DFT results

When unstrained GaN (cubic, F-43m) is measured, the band gap is 3.3 eV. At the HSE06 level, zinc-blende GaN [F-43m] (+3% biaxial strain in the (110) plane) shows a calculated minimum vertical band gap of 2.459 eV.